Simulation summary

crystal & space group & case & method & remark & result & experimental value \\
\hline
Al4As3Sb & P-43m, #215 & ε_[001] = +1.5%, uniaxial & PBEsol+D3(BJ) & - & hole mass (harmonic mean over directions) 0.205 m_e; energy relative to the unstrained cell 1.096 meV/atom; uniaxial stress, positive in tension 1.019 GPa & - \\
O4SiSn & C2/m, #12 & - & LDA & doubtful & hole mass (harmonic mean over directions) 2.455 m_e & - \\
scandium indium aluminum nitride (Sc2In2AlN5) & Imm2, #44 & under +4.5% shear between [100] and [010] & GGA-PBE & - & hole mass (harmonic mean over directions) 0.464 m_e; energy relative to the unstrained cell 10.62 meV/atom; shear stress 6.509 GPa & - \\
orthorhombic Bi2Se3 & Pnma & - & SCAN & doubtful & hole mass (harmonic mean over directions) 0.653 m_e & Bi2Se3 (R-3m): hole mass 0.12 m_e \\
scandium gallium aluminum nitride (ScGaAl2N4) & Cm, #8 & uniaxially strained by -4.5% along [010], zero transverse strain & r²SCAN & - & hole mass (harmonic mean over directions) 1.135 m_e; energy relative to the unstrained cell 26.38 meV/atom; uniaxial stress, positive in tension -16.53 GPa & - \\
thoria (ThO2) & Fm-3m, #225 & +2% (001) biaxial strain & LDA & - & hole mass (harmonic mean over directions) 1.265 m_e & - \\
Pb3Zr2O7 & I4/mmm & - & GGA-PBE & - & hole mass (harmonic mean over directions) 0.570 m_e & - \\
C5Si3Ti2 & R3m, #160 & ε_[1-100] = +0.8%, uniaxial & r²SCAN & doubtful & hole mass (harmonic mean over directions) 0.757 m_e & - \\
lithium titanium tungsten oxide (Li2TiWO6) & R3, #146 & - & mBJ & - & hole mass (harmonic mean over directions) 2.371 m_e & - \\
Mo3WS8 & Imm2 & +1.5% biaxial strain in the (010) plane, other dimensions held & LDA & - & hole mass (harmonic mean over directions) 0.613 m_e; energy relative to the unstrained cell 7.226 meV/atom; mean in-plane stress, positive in tension 4.415 GPa & - \\
barium zirconium titanium oxide (Ba2ZrTiO6) & P4/mmm, #123 & external pressure of 8 GPa & PBE+U & doubtful & hole mass (harmonic mean over directions) 1.221 m_e & - \\
CsMgBr3 & P63/mmc & - & GGA-PBEsol & - & hole mass (harmonic mean over directions) 1.269 m_e & - \\